Simulation summary

1. isolated system of one neutral iron atom and one neutral nickel atom, best candidate found for the electronic ground state: scalar-relativistic r2SCAN ΔE from the lowest to the next-lowest electronic configuration found at R = 0.3 Å 0.06 eV, ΔE from the lowest to the next-lowest electronic configuration found at R = 0.35 Å 0.56 eV, ΔE from the lowest to the next-lowest electronic configuration found at R = 0.45 Å 0.33 eV, ΔE from the lowest to the next-lowest electronic configuration found at R = 0.5 Å 0.25 eV, ΔE from the lowest to the next-lowest electronic configuration found at R = 0.6 Å 0.26 eV, ΔE from the lowest to the next-lowest electronic configuration found at R = 0.7 Å 0.60 eV
2. isolated system of one neutral silver atom and one neutral lead atom, best candidate found for the electronic ground state: scalar-relativistic r2SCAN ΔE from the lowest to the next-lowest electronic configuration found at R = 0.6 Å 0.14 eV, ΔE from the lowest to the next-lowest electronic configuration found at R = 0.9 Å 0.30 eV, ΔE from the lowest to the next-lowest electronic configuration found at R = 1 Å 0.90 eV, ΔE from the lowest to the next-lowest electronic configuration found at R = 1.1 Å 0.32 eV, ΔE from the lowest to the next-lowest electronic configuration found at R = 1.2 Å 0.46 eV, ΔE from the lowest to the next-lowest electronic configuration found at R = 1.3 Å 0.86 eV
3. isolated system of one neutral copper atom and one neutral zirconium atom, best candidate found for the electronic ground state: scalar-relativistic r2SCAN ΔE from the lowest to the next-lowest electronic configuration found at R = 0.7 Å 0.41 eV, ΔE from the lowest to the next-lowest electronic configuration found at R = 0.8 Å 0.43 eV, ΔE from the lowest to the next-lowest electronic configuration found at R = 0.9 Å 0.41 eV, ΔE from the lowest to the next-lowest electronic configuration found at R = 1 Å 0.24 eV, ΔE from the lowest to the next-lowest electronic configuration found at R = 1.1 Å 0.36 eV, ΔE from the lowest to the next-lowest electronic configuration found at R = 1.2 Å 0.33 eV
4. isolated system of one neutral hydrogen atom and one neutral platinum atom, best candidate found for the electronic ground state: scalar-relativistic r2SCAN ΔE from the lowest to the next-lowest electronic configuration found at R = 1.3 Å 0.04 eV
5. isolated system of one neutral helium atom and one neutral strontium atom, best candidate found for the electronic ground state: scalar-relativistic r2SCAN ΔE from the lowest to the next-lowest electronic configuration found at R = 0.07 Å 0.13 eV, ΔE from the lowest to the next-lowest electronic configuration found at R = 0.1 Å 0.03 eV, ΔE from the lowest to the next-lowest electronic configuration found at R = 0.125 Å 0.32 eV, ΔE from the lowest to the next-lowest electronic configuration found at R = 0.15 Å 0.43 eV, ΔE from the lowest to the next-lowest electronic configuration found at R = 0.2 Å 0.32 eV, ΔE from the lowest to the next-lowest electronic configuration found at R = 0.25 Å 0.15 eV
6. isolated system of one neutral magnesium atom and one neutral potassium atom, best candidate found for the electronic ground state: scalar-relativistic r2SCAN ΔE from the lowest to the next-lowest electronic configuration found at R = 1.2 Å 0.37 eV, ΔE from the lowest to the next-lowest electronic configuration found at R = 1.3 Å 0.39 eV, ΔE from the lowest to the next-lowest electronic configuration found at R = 1.4 Å 0.42 eV, ΔE from the lowest to the next-lowest electronic configuration found at R = 1.5 Å 0.45 eV, ΔE from the lowest to the next-lowest electronic configuration found at R = 1.6 Å 0.46 eV, ΔE from the lowest to the next-lowest electronic configuration found at R = 1.8 Å 0.42 eV
7. isolated system of one neutral potassium atom and one neutral osmium atom, best candidate found for the electronic ground state: scalar-relativistic r2SCAN ΔE from the lowest to the next-lowest electronic configuration found at R = 0.9 Å 0.78 eV, ΔE from the lowest to the next-lowest electronic configuration found at R = 1.3 Å 0.55 eV, ΔE from the lowest to the next-lowest electronic configuration found at R = 1.4 Å 0.11 eV, ΔE from the lowest to the next-lowest electronic configuration found at R = 1.5 Å 0.59 eV, ΔE from the lowest to the next-lowest electronic configuration found at R = 1.8 Å 0.64 eV, ΔE from the lowest to the next-lowest electronic configuration found at R = 2 Å 0.22 eV
8. isolated system of one neutral calcium atom and one neutral tellurium atom, best candidate found for the electronic ground state: scalar-relativistic r2SCAN ΔE from the lowest to the next-lowest electronic configuration found at R = 1.6 Å 0.41 eV, ΔE from the lowest to the next-lowest electronic configuration found at R = 1.8 Å 0.84 eV
9. isolated system of one neutral indium atom and one neutral thallium atom, best candidate found for the electronic ground state: scalar-relativistic r2SCAN ΔE from the lowest to the next-lowest electronic configuration found at R = 2.2 Å 0.83 eV, ΔE from the lowest to the next-lowest electronic configuration found at R = 2.4 Å 0.56 eV, ΔE from the lowest to the next-lowest electronic configuration found at R = 2.6 Å 0.21 eV
10. isolated system of one neutral selenium atom and one neutral lanthanum atom, best candidate found for the electronic ground state: scalar-relativistic r2SCAN ΔE from the lowest to the next-lowest electronic configuration found at R = 1.5 Å 0.12 eV, ΔE from the lowest to the next-lowest electronic configuration found at R = 1.6 Å 0.07 eV, ΔE from the lowest to the next-lowest electronic configuration found at R = 1.8 Å 0.56 eV, ΔE from the lowest to the next-lowest electronic configuration found at R = 2 Å 0.67 eV, ΔE from the lowest to the next-lowest electronic configuration found at R = 2.2 Å 0.60 eV
11. isolated system of one neutral lutetium atom and one neutral thallium atom, best candidate found for the electronic ground state: scalar-relativistic r2SCAN ΔE from the lowest to the next-lowest electronic configuration found at R = 1.6 Å 0.17 eV, ΔE from the lowest to the next-lowest electronic configuration found at R = 1.8 Å 0.36 eV, ΔE from the lowest to the next-lowest electronic configuration found at R = 2 Å 0.59 eV, ΔE from the lowest to the next-lowest electronic configuration found at R = 2.2 Å 0.89 eV, ΔE from the lowest to the next-lowest electronic configuration found at R = 2.4 Å 0.90 eV, ΔE from the lowest to the next-lowest electronic configuration found at R = 2.6 Å 0.75 eV
12. isolated system of one neutral helium atom and one neutral zinc atom, best candidate found for the electronic ground state: scalar-relativistic r2SCAN ΔE from the lowest to the next-lowest electronic configuration found at R = 0.05 Å 0.57 eV, ΔE from the lowest to the next-lowest electronic configuration found at R = 0.07 Å 0.56 eV, ΔE from the lowest to the next-lowest electronic configuration found at R = 0.1 Å 0.50 eV, ΔE from the lowest to the next-lowest electronic configuration found at R = 0.125 Å 0.51 eV, ΔE from the lowest to the next-lowest electronic configuration found at R = 0.15 Å 0.58 eV, ΔE from the lowest to the next-lowest electronic configuration found at R = 0.2 Å 0.58 eV
13. isolated system of one neutral neon atom and one neutral gallium atom, best candidate found for the electronic ground state: scalar-relativistic r2SCAN ΔE from the lowest to the next-lowest electronic configuration found at R = 0.5 Å 0.73 eV, ΔE from the lowest to the next-lowest electronic configuration found at R = 0.6 Å 0.66 eV, ΔE from the lowest to the next-lowest electronic configuration found at R = 0.7 Å 0.48 eV, ΔE from the lowest to the next-lowest electronic configuration found at R = 0.8 Å 0.04 eV, ΔE from the lowest to the next-lowest electronic configuration found at R = 2.2 Å 0.89 eV, ΔE from the lowest to the next-lowest electronic configuration found at R = 2.4 Å 0.61 eV
14. an isolated pair of neutral C and Sr atoms, lowest electronic state found: scalar-relativistic r2SCAN ΔE from the lowest to the next-lowest electronic configuration found at R = 0.4 Å 0.06 eV, ΔE from the lowest to the next-lowest electronic configuration found at R = 0.45 Å 0.60 eV, ΔE from the lowest to the next-lowest electronic configuration found at R = 1.6 Å 0.56 eV, ΔE from the lowest to the next-lowest electronic configuration found at R = 1.8 Å 0.33 eV, ΔE from the lowest to the next-lowest electronic configuration found at R = 2 Å 0.16 eV
15. isolated system of one neutral hydrogen atom and one neutral yttrium atom, best candidate found for the electronic ground state: scalar-relativistic r2SCAN ΔE from the lowest to the next-lowest electronic configuration found at R = 0.25 Å 0.14 eV, ΔE from the lowest to the next-lowest electronic configuration found at R = 0.3 Å 0.12 eV, ΔE from the lowest to the next-lowest electronic configuration found at R = 0.35 Å 0.06 eV, ΔE from the lowest to the next-lowest electronic configuration found at R = 0.4 Å 0.35 eV, ΔE from the lowest to the next-lowest electronic configuration found at R = 0.45 Å 0.33 eV, ΔE from the lowest to the next-lowest electronic configuration found at R = 0.5 Å 0.10 eV
16. isolated system of one neutral titanium atom and one neutral mercury atom, best candidate found for the electronic ground state: scalar-relativistic r2SCAN ΔE from the lowest to the next-lowest electronic configuration found at R = 1.1 Å 0.98 eV, ΔE from the lowest to the next-lowest electronic configuration found at R = 1.2 Å 0.89 eV, ΔE from the lowest to the next-lowest electronic configuration found at R = 1.3 Å 0.49 eV, ΔE from the lowest to the next-lowest electronic configuration found at R = 1.4 Å 0.10 eV, ΔE from the lowest to the next-lowest electronic configuration found at R = 1.5 Å 0.21 eV, ΔE from the lowest to the next-lowest electronic configuration found at R = 1.6 Å 0.47 eV
17. an isolated pair of neutral K and V atoms, lowest electronic state found: scalar-relativistic r2SCAN ΔE from the lowest to the next-lowest electronic configuration found at R = 1.6 Å 0.56 eV, ΔE from the lowest to the next-lowest electronic configuration found at R = 1.8 Å 0.15 eV, ΔE from the lowest to the next-lowest electronic configuration found at R = 2 Å 0.11 eV, ΔE from the lowest to the next-lowest electronic configuration found at R = 2.2 Å 0.06 eV, ΔE from the lowest to the next-lowest electronic configuration found at R = 2.4 Å 0.14 eV, ΔE from the lowest to the next-lowest electronic configuration found at R = 2.6 Å 0.25 eV
18. isolated system of one neutral arsenic atom and one neutral niobium atom, best candidate found for the electronic ground state: scalar-relativistic r2SCAN ΔE from the lowest to the next-lowest electronic configuration found at R = 1.2 Å 0.20 eV, ΔE from the lowest to the next-lowest electronic configuration found at R = 1.3 Å 0.69 eV, ΔE from the lowest to the next-lowest electronic configuration found at R = 1.5 Å 0.47 eV, ΔE from the lowest to the next-lowest electronic configuration found at R = 1.6 Å 0.10 eV, ΔE from the lowest to the next-lowest electronic configuration found at R = 1.8 Å 0.24 eV, ΔE from the lowest to the next-lowest electronic configuration found at R = 2 Å 0.26 eV
19. isolated system of one neutral sodium atom and one neutral sulfur atom, best candidate found for the electronic ground state: scalar-relativistic r2SCAN ΔE from the lowest to the next-lowest electronic configuration found at R = 0.125 Å 0.86 eV, ΔE from the lowest to the next-lowest electronic configuration found at R = 0.15 Å 0.22 eV, ΔE from the lowest to the next-lowest electronic configuration found at R = 0.2 Å 0.04 eV, ΔE from the lowest to the next-lowest electronic configuration found at R = 0.25 Å 0.17 eV, ΔE from the lowest to the next-lowest electronic configuration found at R = 0.3 Å 0.38 eV, ΔE from the lowest to the next-lowest electronic configuration found at R = 0.35 Å 0.22 eV
20. isolated system of one neutral helium atom and one neutral iron atom, best candidate found for the electronic ground state: scalar-relativistic r2SCAN ΔE from the lowest to the next-lowest electronic configuration found at R = 2.6 Å 0.07 eV, ΔE from the lowest to the next-lowest electronic configuration found at R = 2.8 Å 0.04 eV, ΔE from the lowest to the next-lowest electronic configuration found at R = 3 Å 0.02 eV
21. isolated system of one neutral manganese atom and one neutral thallium atom, best candidate found for the electronic ground state: scalar-relativistic r2SCAN ΔE from the lowest to the next-lowest electronic configuration found at R = 1.6 Å 0.58 eV, ΔE from the lowest to the next-lowest electronic configuration found at R = 1.8 Å 0.60 eV, ΔE from the lowest to the next-lowest electronic configuration found at R = 2 Å 0.40 eV, ΔE from the lowest to the next-lowest electronic configuration found at R = 2.2 Å 0.07 eV, ΔE from the lowest to the next-lowest electronic configuration found at R = 2.4 Å 0.49 eV, ΔE from the lowest to the next-lowest electronic configuration found at R = 2.6 Å 0.44 eV
22. an isolated pair of neutral Rb and Cd atoms, lowest electronic state found: scalar-relativistic r2SCAN ΔE from the lowest to the next-lowest electronic configuration found at R = 0.35 Å 0.22 eV, ΔE from the lowest to the next-lowest electronic configuration found at R = 0.4 Å 0.07 eV, ΔE from the lowest to the next-lowest electronic configuration found at R = 0.5 Å 0.40 eV, ΔE from the lowest to the next-lowest electronic configuration found at R = 0.6 Å 0.12 eV, ΔE from the lowest to the next-lowest electronic configuration found at R = 0.7 Å 0.44 eV, ΔE from the lowest to the next-lowest electronic configuration found at R = 0.8 Å 0.41 eV
23. an isolated pair of neutral He and La atoms, lowest electronic state found: scalar-relativistic r2SCAN ΔE from the lowest to the next-lowest electronic configuration found at R = 0.1 Å 0.18 eV, ΔE from the lowest to the next-lowest electronic configuration found at R = 0.125 Å 0.31 eV, ΔE from the lowest to the next-lowest electronic configuration found at R = 0.15 Å 0.16 eV, ΔE from the lowest to the next-lowest electronic configuration found at R = 0.2 Å 0.87 eV, ΔE from the lowest to the next-lowest electronic configuration found at R = 0.3 Å 0.68 eV, ΔE from the lowest to the next-lowest electronic configuration found at R = 0.35 Å 0.02 eV
24. an isolated pair of neutral Ge and Cs atoms, lowest electronic state found: scalar-relativistic r2SCAN ΔE from the lowest to the next-lowest electronic configuration found at R = 0.7 Å 0.64 eV, ΔE from the lowest to the next-lowest electronic configuration found at R = 0.8 Å 0.26 eV, ΔE from the lowest to the next-lowest electronic configuration found at R = 0.9 Å 0.90 eV, ΔE from the lowest to the next-lowest electronic configuration found at R = 2.2 Å 0.68 eV, ΔE from the lowest to the next-lowest electronic configuration found at R = 2.4 Å 0.01 eV, ΔE from the lowest to the next-lowest electronic configuration found at R = 2.6 Å 0.53 eV
25. isolated system of one neutral ruthenium atom and one neutral osmium atom, best candidate found for the electronic ground state: scalar-relativistic r2SCAN ΔE from the lowest to the next-lowest electronic configuration found at R = 1 Å 0.18 eV, ΔE from the lowest to the next-lowest electronic configuration found at R = 1.1 Å 0.12 eV, ΔE from the lowest to the next-lowest electronic configuration found at R = 1.2 Å 0.37 eV, ΔE from the lowest to the next-lowest electronic configuration found at R = 1.3 Å 0.75 eV, ΔE from the lowest to the next-lowest electronic configuration found at R = 1.4 Å 0.17 eV, ΔE from the lowest to the next-lowest electronic configuration found at R = 1.5 Å 0.45 eV
26. isolated system of one neutral sodium atom and one neutral manganese atom, best candidate found for the electronic ground state: scalar-relativistic r2SCAN ΔE from the lowest to the next-lowest electronic configuration found at R = 1.8 Å 0.54 eV, ΔE from the lowest to the next-lowest electronic configuration found at R = 2 Å 0.40 eV, ΔE from the lowest to the next-lowest electronic configuration found at R = 2.2 Å 0.23 eV, ΔE from the lowest to the next-lowest electronic configuration found at R = 2.4 Å 0.04 eV, ΔE from the lowest to the next-lowest electronic configuration found at R = 2.6 Å 0.16 eV, ΔE from the lowest to the next-lowest electronic configuration found at R = 2.8 Å 0.35 eV
27. isolated system of one neutral zinc atom and one neutral strontium atom, best candidate found for the electronic ground state: scalar-relativistic r2SCAN ΔE from the lowest to the next-lowest electronic configuration found at R = 0.25 Å 0.25 eV, ΔE from the lowest to the next-lowest electronic configuration found at R = 0.5 Å 0.48 eV, ΔE from the lowest to the next-lowest electronic configuration found at R = 0.6 Å 0.15 eV, ΔE from the lowest to the next-lowest electronic configuration found at R = 0.7 Å 0.60 eV, ΔE from the lowest to the next-lowest electronic configuration found at R = 0.8 Å 0.99 eV, ΔE from the lowest to the next-lowest electronic configuration found at R = 1.4 Å 0.92 eV
28. isolated system of one neutral cobalt atom and one neutral rhenium atom, best candidate found for the electronic ground state: scalar-relativistic r2SCAN ΔE from the lowest to the next-lowest electronic configuration found at R = 0.8 Å 0.91 eV, ΔE from the lowest to the next-lowest electronic configuration found at R = 0.9 Å 0.73 eV, ΔE from the lowest to the next-lowest electronic configuration found at R = 1 Å 0.43 eV, ΔE from the lowest to the next-lowest electronic configuration found at R = 1.1 Å 0.09 eV, ΔE from the lowest to the next-lowest electronic configuration found at R = 1.2 Å 0.15 eV, ΔE from the lowest to the next-lowest electronic configuration found at R = 1.3 Å 0.32 eV
29. single gas-phase pair of neutral Mg atoms, best candidate found for the electronic ground state: scalar-relativistic r2SCAN ΔE from the lowest to the next-lowest electronic configuration found at R = 2 Å 0.24 eV, ΔE from the lowest to the next-lowest electronic configuration found at R = 2.2 Å 0.09 eV, ΔE from the lowest to the next-lowest electronic configuration found at R = 2.4 Å 0.39 eV, ΔE from the lowest to the next-lowest electronic configuration found at R = 2.6 Å 0.67 eV, ΔE from the lowest to the next-lowest electronic configuration found at R = 2.8 Å 0.93 eV
30. isolated system of one neutral zinc atom and one neutral gallium atom, best candidate found for the electronic ground state: scalar-relativistic r2SCAN ΔE from the lowest to the next-lowest electronic configuration found at R = 1.2 Å 0.86 eV, ΔE from the lowest to the next-lowest electronic configuration found at R = 1.3 Å 0.49 eV, ΔE from the lowest to the next-lowest electronic configuration found at R = 1.4 Å 0.16 eV, ΔE from the lowest to the next-lowest electronic configuration found at R = 1.5 Å 0.14 eV, ΔE from the lowest to the next-lowest electronic configuration found at R = 1.6 Å 0.41 eV, ΔE from the lowest to the next-lowest electronic configuration found at R = 1.8 Å 0.91 eV
31. isolated system of one neutral magnesium atom and one neutral barium atom, best candidate found for the electronic ground state: scalar-relativistic r2SCAN ΔE from the lowest to the next-lowest electronic configuration found at R = 0.5 Å 0.39 eV, ΔE from the lowest to the next-lowest electronic configuration found at R = 0.6 Å 0.78 eV, ΔE from the lowest to the next-lowest electronic configuration found at R = 0.7 Å 0.07 eV, ΔE from the lowest to the next-lowest electronic configuration found at R = 0.8 Å 0.12 eV, ΔE from the lowest to the next-lowest electronic configuration found at R = 0.9 Å 0.15 eV, ΔE from the lowest to the next-lowest electronic configuration found at R = 1 Å 0.12 eV
32. an isolated pair of neutral Ge and Lu atoms, lowest electronic state found: scalar-relativistic r2SCAN ΔE from the lowest to the next-lowest electronic configuration found at R = 1.8 Å 0.86 eV, ΔE from the lowest to the next-lowest electronic configuration found at R = 2 Å 0.10 eV, ΔE from the lowest to the next-lowest electronic configuration found at R = 2.2 Å 0.36 eV, ΔE from the lowest to the next-lowest electronic configuration found at R = 2.4 Å 0.02 eV